First-principles data

Compound  Space group  Functional  Result
BiB2O4F  P32  r2SCAN  bismuth phonon band centre 107 cm-1; boron phonon band centre 847 cm-1; oxygen phonon band centre 552 cm-1; fluorine phonon band centre 325 cm-1
monoclinic YSb₃S₆  P2₁/m  r2SCAN+rVV10  yttrium phonon band centre 145 cm-1; antimony phonon band centre 108 cm-1; sulfur phonon band centre 224 cm-1